Calculated properties

Hf₂Zr₂P₄ICl₃, sheet
functional: DFT (PBEsol)
remark: doubtful
EA: 4.50 eV

Pt₆TiSi₂ (P3, no. 143), zinc-for-silicon substitution (site 1 of 2), 1 in every 6 substituted
functional: DFT (PBEsol)
average DOS within approximately ±0.4 eV of the Fermi level: 0.254 states/eV per atom

Y2InGaAl2N6 (P1), neutral In-on-Y antisite (site 1 of 2), 36-atom cell, from the pure elements
functional: DFT (PBE)
defect formation energy: 3.09 eV

ordered Hf₀.₆Zr₀.₄C (R-3m, no. 166), scandium-for-zirconium substitution, doped with 16.7% scandium
functional: DFT (PBEsol)
unit-cell parameter a: 3.272 angstrom
c lattice constant: 40.10 angstrom
average distance from the dopant site to its 6 nearest neighbors: 2.336 angstrom
change in cell volume per atom: -0.246 %

Hf₂ZrMoPb₂(001) (Immm, no. 71), 22.7 Å slab
functional: r²SCAN+SOC
work function Φ: 4.08 eV

ordered Sn₀.₅Ge₂.₅N₄ (Pm, no. 6)
functional: DFT (PBEsol)
average nearest-neighbor distance around Sn (CN = 4): 1.992 angstrom
average nearest-neighbor distance around Ge (CN = 4): 1.854 angstrom

1T-tantalum disulfide (P-3m1, no. 164), sheet, 3L
functional: DFT (PBE)
theoretical E_g: 0.00 eV

Mg₂GeSiN₄ (I-4, no. 82), neutral silicon monovacancy, 40-atom simulation cell
functional: DFT-LDA
net μ_spin per cell: 4 μ_B
highest spin magnetic moment among all atomic sites: 0.284 μ_B